Q: What does r2SCAN meta-GGA give for a dilute solid solution of iron in GaMn7N2 (P4/mmm)?
A: The E_sol(Fe_Mn) is -0.07 eV, the Mn-site substitutional solution enthalpy of Fe at solute saturation is -0.07 eV and the relaxation volume of Fe on the Mn site is -0.7 Å³.